Simulation summary

The H_i defect in zinc blende Ge0.5Si0.5 (ordered model, charge -1) was studied in r²SCAN, where its nearest-neighbor H–Si distance equals 1.62 angstrom, its radial force constant of the shortest H–Si pair equals 5.2 eV/Å², its d(H–Si) for the 2nd–4th nearest Si atoms equals 2.54 angstrom, its k_stretch(H–Si) for the 2nd–4th closest Si atoms to H equals -0.6 eV/Å², its H-Ge bond length (3 nearest Ge atoms) equals 2.68 angstrom and its H–Ge bond-stretching force constant (3 nearest Ge neighbours) equals 1.1 eV/Å².
Within PBEsol, the H_Si defect in diamond cubic Si (Fd-3m) (charge +1, H relaxed off the site, like an interstitial beside a vacancy) (remark: from a small supercell, whose images affect the defect strongly) is found to have a closest H···Si contact distance among Si atoms adjacent to H or to its site before relaxation of 1.51 angstrom, a d(H–Si) for the 2nd–4th closest Si neighboring H or its starting site of 2.75 angstrom and a hydrogen–silicon separation for the 5th to 7th nearest Si atoms in the combined coordination environment of H and its original site of 3.13 angstrom.
Within HSE06, H on C's site in 3C-SiC (F-43m) (charge +1, H relaxed off the site, like an interstitial beside a vacancy) (remark: from a small supercell, whose images affect the defect strongly) is found to have a length of each of the 2 shortest H–Si contacts, counting neighbors of H and of its unrelaxed position of 1.64 angstrom, a longitudinal force constant between H and each of the 2 nearest Si atoms neighboring it or its starting site of 1.6 eV/Å², a d(H–Si) for the 3rd–4th closest Si atoms among the neighbours of H and of its original site of 2.63 angstrom and a stretching constant k(H–Si) for the 3rd–4th nearest Si among atoms neighboring H or its starting site of 0.8 eV/Å².
Interstitial H in beta-Si3N4 (P63/m) (charge +1) was studied in r²SCAN, where its d(H–Si) for the 4th–6th nearest Si atoms equals 2.45 angstrom, its H–Si stretching force constant for the 4th to 6th nearest Si atoms equals 2.2 eV/Å², its interatomic distance r(H–N) to the 3rd through 5th closest N atoms equals 2.46 angstrom and its spring constant for stretching between hydrogen and the 3rd to 5th closest nitrogen atoms equals -0.2 eV/Å².